Computed values

crystal  case  theory  remark  result
Si dangling bond (backed by two Si and one O) with added H near the interface of HfO2/SiO2 on Si(001)  interface 1 (SiO2 on the upper Si(001) face), 0.6 Å into the Si  HISS  one site in one model; a lower structure may be missing; the same calculation in HSE06 missed its lab check  binding energy (positive if bound) relative to a free H atom (charge 0 before and after) 3.60 eV; binding energy (positive if bound) relative to a free H atom (Fermi level at the VBM of Si) 3.10 eV; binding energy (positive if bound) relative to a free H atom (Fermi level at mid-gap of Si) 3.60 eV; binding energy (positive if bound) relative to a free H atom (Fermi level at the CBM of Si) 3.60 eV
O vacancy with added H near the amorphous Al2O3/amorphous InGaZn4O7 interface  z = 0.1 Å into amorphous Al2O3, with z = 0 at interface 1  r2SCAN meta-GGA  one site in one model; a nearby site is lower; a lower state of another sort isn't counted; a lower structure may be missing; the passivant doesn't stay bonded at the defect; includes a wider rearrangement of the stack; its depth differs with its charge; not checked against measurements  binding energy (positive if bound) relative to a free H atom (charge +2 before and after) 0.80 eV
substitutional Ge on an In site with added H near the amorphous HfO2/amorphous In2O3 interface  z = 3.1 Å into amorphous In2O3, with z = 0 at interface 1  r2SCAN meta-GGA  one site in one model; includes a wider rearrangement of the stack; not checked against measurements  binding energy (positive if bound) relative to a free H atom (Fermi level at the VBM of amorphous In2O3) 4.80 eV; binding energy (positive if bound) relative to a free H atom (Fermi level at mid-gap of amorphous In2O3) 4.24 eV; binding energy (positive if bound) relative to a free H atom (Fermi level at the CBM of amorphous In2O3) 3.79 eV
O vacancy with added H near the amorphous HfO2/amorphous InGaZn4O7 interface  z = 1.0 Å into amorphous HfO2, with z = 0 at interface 1  HSE06 hybrid DFT  one site in one model; includes a wider rearrangement of the stack; not checked against measurements  binding energy (positive if bound) relative to a free H atom (charge +1 before and after) 4.60 eV
an O dangling bond (backed by two Al) with added H near the interface of amorphous Al2O3 on monolayer MoS2  1.2 Å into the amorphous Al2O3 from interface 1  HSE06+D3(BJ)  one site in one model; the defect moves or rebonds away from this site; includes a wider rearrangement of the stack; its depth differs with its charge; a lower structure may be missing; not checked against measurements  binding energy (positive if bound) relative to a free H atom (Fermi level at the VBM of monolayer MoS2) 4.31 eV
substitutional W on an In site with added H near the amorphous Al2O3/amorphous In3GaZn2O8 interface  z = 2.5 Å into amorphous In3GaZn2O8, with z = 0 at interface 1  r2SCAN meta-GGA  one site in one model; includes a wider rearrangement of the stack; not checked against measurements  binding energy (positive if bound) relative to a free H atom (charge +2 before and after) 2.99 eV
O vacancy with added H near the amorphous SiO2/amorphous InGaZnO4 interface  z = 6.4 Å into amorphous InGaZnO4, with z = 0 at interface 1  HISS  one site in one model; not checked against measurements  binding energy (positive if bound) relative to a free H atom (charge +1 before and after) 3.47 eV
Si dangling bond (Si_3≡Si•) with added H near the HfO2/Si(001) interface  interface 1 (HfO2 on the upper Si(001) face), 0.6 Å into the Si  HSE06 hybrid DFT  one site in one model; a nearby site is lower; a lower state of another sort isn't counted; a lower structure may be missing; this method missed its lab check  binding energy (positive if bound) relative to a free H atom (Fermi level at the VBM of Si) 3.24 eV